Calculations on P-AuBr with r2SCAN+rVV10 yield a net magnetization of 0.00 μB per atom.
Calculations on Ta₄N₅ (space group I4/m, No. 87) with DFT (r2SCAN) yield a net magnetization of 0.00 μB per atom.
With r2SCAN+rVV10, we obtain for Tl₂S (space group P3̄m1, No. 164) a net magnetization of 0.00 μB per atom.
Calculations on ScTaN₂ (space group R3̄m, No. 166) with DFT (r2SCAN) yield a net magnetization of 0.00 μB per atom.
With DFT (r2SCAN), we obtain for TaMo2 (space group Fmmm) a net magnetization of 0.00 μB per atom.
Calculations on Y2Ir2O7 (space group Fd-3m) with r2SCAN+rVV10 yield a net magnetization of 0.18 μB per atom.
With DFT (r2SCAN), we obtain for WRu₂ (space group Immm, No. 71) a net magnetization of 0.00 μB per atom.
Calculations on Mn7AuN2 (space group P4/mmm) with DFT (r2SCAN) yield a net magnetization of 1.69 μB per atom.
Calculations on LaPdZn (space group Pnma, No. 62) with DFT (r2SCAN) yield a net magnetization of 0.00 μB per atom.
Calculations on Sc4AgIn3 (space group P4/mmm) with DFT (r2SCAN) (remark: the magnetic order is undecided) yield a net magnetization of 0.00 μB per atom.
Calculations on ThGeTe (space group I4/mmm, No. 139) with DFT (r2SCAN) yield a net magnetization of 0.00 μB per atom.
With r2SCAN+rVV10, we obtain for Bi2Sn3Te2S4 (space group R-3m) a net magnetization of 0.00 μB per atom.